Calculated properties

PET-OMat-S (machine-learned potential) run on spinel Ni2GeO4, +2% (001) biaxial strain finished: atomic volume = 10.5 A^3/atom